Calculated properties

When an In atom (neighbours O at 2.06, 2.06, 2.07, 2.08 and 2.58 Å; nearest metal Zn at 3.00 Å; 3.68 Å from the defect) at an O vacancy holding two H (charge +1; as two H on metals; the missing O was bonded to 1 In and 3 Zn; nearest metals Zn at 1.8 Å, Zn at 1.9 Å, Zn at 2.1 Å, In at 2.6 Å and Ga at 3.2 Å) in amorphous In-Ga-Zn oxide (In:Ga:Zn = 1:1:4) is calculated with LAK on r²SCAN geometries (remark: a learned potential made the glass; this form is never the stable one in HSE06), the s-orbital spin population in the atom's PAW sphere is -0.001 electrons, the p-electron spin moment of the atom within its PAW sphere is 0.000 electrons and the d-orbital spin population in the atom's PAW sphere is 0.001 electrons. We ran rev-vdW-DF2 on the reaction NiCl* → Ni* + Cl* on Al/Ni-terminated NiAl(110) precovered with 7.5 AlCl per nm² (periodic surface cell of 0.94 square nanometres) (remark: this method puts whole depositions too far uphill; the layer rearranges into a higher form than its reference, and a lower one may exist; an adsorbed state may be short-lived) and found that its reaction energy with each species adsorbed separately is -0.56 eV. When a free-standing 1.94 nm thick (100) film of RhAl (Pm-3m) (13 atomic layers, both faces Al-terminated) is calculated with PBEsol on rescaled r²SCAN geometries (remark: this method missed its lab check on elements' work functions), the WF is 4.09 eV. We ran PBE0-D3(BJ)//ωB97X-D3(BJ) on gas-phase MnO(OH)⁺ production via e⁻ + MnO(OH)₂ → MnO(OH)⁺ + OH + 2e⁻ (remark: not checked against measurements) and found that its thermochemical threshold Eth(0 K) is 12.54 eV. When SiCl₄ adsorbed on aminated monoclinic HfO₂ (001) with surface densities of 3.8 bridging NH₂ and 3.8 bridging OH per nm² (molecularly adsorbed at 0.95 per nm²) is calculated with r²SCAN+rVV10 (remark: not checked against measurements; the surface is metastable, as it has a lower form), the E_ads (negative for stable adsorption) is -1.37 eV. We ran DFT (r2SCAN) on GaN (P63mc) (wurtzite structure, under a constant hydrostatic pressure of 4 GPa, in shear on (0001) along [1-100], other stresses relaxed, stress and strain counted from the hydrostatic state) and found that its minimum phonon frequency over q-points commensurate with a small supercell at a shear strain of 31.5% (excluding acoustic modes at Γ, imaginary given as negative) is 1.25 THz. When Br atom loss from gas-phase IrBr(CO)₂⁻ to give Ir(CO)₂⁻ is calculated with ωB97M-V//ωB97X-D3(BJ) (remark: not checked against measurements), the dissociation energy D_0 is 3.65 eV. We ran PBE0-D3(BJ)/SMD//B3LYP-D4 with no outer waters on the aqueous conversion of [Cu(NO3)(OH)(H2O)3] (square pyramidal, doublet, ligand bound by 1 O) to [Cu(NO3)(OH)(H2O)4] (octahedral, doublet, ligand bound by 1 O) (balanced by liquid water; ligand, in any protonation state: nitrate) (remark: not checked against measurements) and found that its standard Gibbs energy difference (products − reactants) at 25 °C is 11.3 kJ/mol. When the gas-phase dissociative ionization e⁻ + HfMeCl3 → HfCl3 + CH3⁺ + 2 e⁻ is calculated with ωB97M-V//ωB97X-D3(BJ) (remark: not checked against measurements), the thermochemical threshold Eth(0 K) is 13.15 eV. We ran r²SCAN-D4/SMD//B3LYP-D4 with 12 explicit outer waters on the aqueous equilibrium [Ga(H2O)6]³⁺ + C6H5O7³⁻ ⇌ [Ga(C6H5O7)(H2O)3] + 3 H2O (ligand, in any protonation state: citrate) (remark: the same calculation in ωB97M-V/SMD missed its lab check; the method's mean absolute error on like measurements is 1.9 log units) and found that its log₁₀ K_bind (25 °C) is 15.9. When an O atom (bonded to 1 In, 1 Ga and 2 Zn; 2.95 Å from the defect) at interstitial H (charge -1; as H on metal; nearest metals Ga at 1.6 Å, Zn at 2.0 Å, Zn at 2.1 Å, Zn at 3.2 Å and Zn at 3.3 Å) in a-In–Ga–Zn–O with cation ratio In:Ga:Zn = 1:3:6 is calculated with DFT (r2SCAN) (remark: such values missed their lab check; a learned potential made the glass; usually not the lowest form at this charge), the ¹⁷O NMR quadrupolar coupling parameter C_Q is -3.32 MHz and the quadrupolar asymmetry parameter ηQ is 0.74. We ran DFT (PBEsol) on wurtzite AlN with Zn on 8.33% of the cation sites and Ge on 8.33% of the cation sites (stress-free, one quasi-random Al40Zn4Ge4N48 cell, single domain) (remark: not checked against measurements) and found that its elastic constant C11 is 361 GPa, its elastic constant C12 is 132 GPa, its elastic constant C13 is 104 GPa, its elastic constant C33 is 349 GPa and its elastic constant C44 is 103 GPa. When the CH₂N/TiSi(210) adsorption system (Si-terminated surface, crystal axes chosen so that b < c < a) is calculated with rev-vdW-DF2 (remark: this method missed its lab check), the ΔEf (vs. CH₄(g), NH₃(g), H₂(g)) is 0.64 eV. When a Ga atom (bonded to 5 O; 3.97 Å from the defect) at an O vacancy holding two H (charge 0; as two H on metals; the missing O was bonded to 2 In and 1 Zn; nearest metals In at 2.0 Å, Zn at 2.3 Å, In at 2.4 Å, Ga at 2.8 Å and Ga at 3.4 Å) in a-In–Ga–Zn–O with cation ratio In:Ga:Zn = 3:2:1 is calculated with LAK on r²SCAN geometries (remark: such values missed their lab check; a learned potential made the glass), the ⁷¹Ga C_Q is 12.0 MHz. When GaAs (F-43m) with Mg on 1.56% of the Ga sites (3.4×10²⁰ cm⁻³) (periodic array of neutral dopants, at the undoped r2SCAN lattice, no spin-orbit coupling) is calculated with DFT (r2SCAN) (remark: not checked against measurements), the host-core-aligned shift of the valence band maximum (VBM) with doping is 0.034 eV, the unfolded spectral weight of the valence band maximum is 98 %, the fraction of the valence band edge state on magnesium is 0.3 %, the EC(doped) − EC(undoped) with the host cores aligned is 0.038 eV, the spectral weight retained by the conduction band edge is 97 % and the CBM weight on Mg is 0.1 %. When adsorbed BH on Rh(211) is calculated with rev-vdW-DF2, the net Bader charge of the adsorbate is 0.15 e, the work-function difference between the surface with and without the adsorbate, one adsorbate per 1.07 nm² is 0.06 eV and the top harmonic vibrational frequency of the adsorbed species is 1308 cm⁻¹. When an extra K atom in organosilicate glass (SiCOH) with CH2 as a quarter of its bridges (charge +1, mean over cells) is calculated with DFT (r2SCAN) (remark: the glass is a bond-switching model), the Bader charge of potassium (K) at the saddle point of the diffusion hop is 0.88 e, the net spin moment at the transition state of migration is 0 μ_B, the first-neighbor distance of K at the saddle point for migration is 2.48 angstrom and the network deformation energy of the glass in the activated state of the diffusion hop is 0.52 eV. When an O atom (bonded to 2 In and 1 Ga at 1.82 to 2.24 Å) in amorphous InGaZnO₄ with a low mass density of 4.75 g cm⁻³ (quenched, defect-free, sample ID 7) is calculated with r²SCAN with semicore states (remark: such values missed their lab check; a learned potential made the glass; the sign means little, as η is near 1), the ¹⁷O NMR quadrupolar coupling parameter C_Q is -5.30 MHz. When the reaction BuSH → C4H9S* + H* (by C-H scission; BuSH = butanethiol) on bare Ru(10-10) surface (0.92 nm² periodic slab model) is calculated with r²SCAN+rVV10 (remark: this method missed its lab check on barriers; its electronic state is in doubt; r2SCAN+rVV10's magnetism here may be an artefact), the activation barrier from the adsorbed state is 0.62 eV and the ΔETS (vs. separated reactants) is -1.68 eV. We ran HSE06 on r²SCAN geometries on slip by 1/2[1-10] on the (111) plane in zinc telluride (F-43m, No. 216) (shuffle set, free-electron concentration of 2×10²⁰ cm⁻³) (remark: not checked against measurements) and found that its γ_usf, relaxed parallel as well as perpendicular to the slip plane is 614 mJ/m². When Cl-substituted hydroxylated α-Al₂O₃(0001), initially 15.3 bridging OH per nm², with 15.3 per nm² of them replaced by Cl (in-plane supercell area: 1.37 nm2) is calculated with r²SCAN+rVV10 (remark: a rebuilt layer, which a real surface needn't reach; from a provisional projection), the back-bond strength as mean ICOHP before modification, Al–O bonds that stay intact at surface Al bonding to 2 added Cl is -4.89 eV and the mean ICOHP of the intact Al–O back bonds after modification, for surface Al bonded to 2 added Cl is -5.31 eV. We ran ωB97M-V//ωB97X-D3(BJ) on removal of one neutral C₂H₄ fragment from the free W(C₂H₄)(CO)₅⁻ ion to leave W(CO)₅⁻ (remark: not checked against measurements; the ion is at best metastable) and found that its dissociation energy D_0 is -0.30 eV. When the Cu_Zr defect in monoclinic zirconium oxide (charge +2, spin 3/2, about C1 symmetry, nucleus: O with 3 Zr at 2.09 to 2.16 Å, 3.93 Å from the atom with the most spin) is calculated with hybrid DFT (HSE06) (remark: a lower, rearranged state exists; the ground state is unsure), the ¹⁷O isotropic hyperfine coupling constant is -2.71 MHz, the ¹⁷O anisotropic HFCC A_aniso (A∥ = A_iso + 2A_aniso) is -3.43 MHz, the ∫(ρ↑ − ρ↓) dV over the atom's Voronoi cell is 0.060 electrons, the s-orbital spin population in the atom's PAW sphere is 0.002 electrons and the atomic p spin population ρp (PAW sphere) is 0.054 electrons. When the gas-phase ligand exchange CuCl + Al(N(CH3)2)3 → Cu(N(CH3)2) + Al(N(CH3)2)2Cl is calculated with ωB97X-D3(BJ), the new Cu–N bond length in the first product is 1.83 angstrom, the MBO of the newly formed Cu–N bond in product 1 is 0.94, the Hirshfeld stockholder charge on the first product's copper atom is 0.36 e, the d(Al–Cl) of the new bond in the second product is 2.10 angstrom, the Mayer bond order of the second product's new aluminum–chlorine bond is 1.13 and the Hirshfeld atomic charge of Al in the second reaction product is 0.57 e. When a surface In atom (bonded to 5 O; 1.2 Å below the surface's top heavy atom; one of 3 alike) of fluorinated (111) surface of cubic bixbyite In₂O₃ with 3.4 bridging F atoms per nm² is calculated with r²SCAN on r²SCAN+rVV10 geometries, the initial-state Bader charge of In (no core hole) is 1.89 e and the atoms-in-molecules (AIM) charge on In with the core vacancy present and its charge counted is 2.30 e. When the gas-phase dissociative ionization e⁻ + SnMe3(CF3) → SnMe3⁺ + CF3 + 2 e⁻ is calculated with ωB97M-V//ωB97X-D3(BJ) (remark: not checked against measurements), the thermochemical threshold Eth(0 K) is 9.43 eV. When dissociative electron attachment to gas-phase AsH₂Br yielding H⁻ and AsHBr is calculated with r²SCAN-D4//ωB97X-D3(BJ) (remark: not checked against measurements), the thermochemical threshold Eth(0 K) is 2.17 eV. We ran rev-vdW-DF2 on dissociation of adsorbed TaF₄ into TaF₃* and F* on Al-terminated Al₃Ta(110) (remark: this method puts whole depositions too far uphill) and found that its reaction energy with each species adsorbed separately is 0.27 eV. We ran ωB97X-D3(BJ) on gaseous SiF2Cl2 (name: dichlorodifluorosilane) and found that its distance between the central Si atom and a coordinating F atom is 1.575 angstrom, its distance between the central Si atom and a coordinating Cl atom is 2.006 angstrom, its Cl-Si-Cl bond angle is 112 °, its bond angle ∠(Cl–Si–F) is 109 ° and its F-Si-F bond angle is 108 °. When the Sn_Si–Pt_Si complex in diamond cubic elemental silicon (Fd-3m, No. 227) (spin state with total moment 0 μB for defect charge 0 and 1 μB for defect charge -1) is calculated with hybrid DFT (HSE06) (remark: the spin is unsure; such barriers missed their lab check, and real ones can be far lower), the Marcus-theory energy barrier to electron capture, initial charge 0 is 0.00 eV and the hole capture barrier from Marcus theory (initial charge state -1) is 1.69 eV. We ran B2GP-PLYP-D3(BJ)//ωB97X-D3(BJ) on gas-phase SnH₂(OH)⁺ production via e⁻ + SnH₂(OH)₂ → SnH₂(OH)⁺ + OH + 2e⁻ (remark: not checked against measurements) and found that its thermochemical threshold Eth(0 K) is 11.38 eV. We ran transition-state theory on r²SCAN+rVV10 on tetrakis(dimethylamido)hafnium adsorbed on a full inhibitor layer of acetylacetone (enol) (bound by Hacac + OH* → C5H7O2* + H2O; 2.0 per nm²) on a-TiO₂ with an OH site density of 4.1 sites/nm² (1.46 nm² periodic slab model) (remark: not checked against measurements; one patch of a glass that a learned potential made; with estimated vibrations) and found that its kB T² d ln k_des/dT for molecular desorption at 250 °C is 1.19 eV, its log10 of the frequency factor for molecular desorption in s⁻¹ at 250 °C is 23.9, its log10 of the molecular desorption rate constant in s⁻¹ at 150 °C is 9.7 and its log10 of the molecular desorption rate constant in s⁻¹ at 250 °C is 12.5.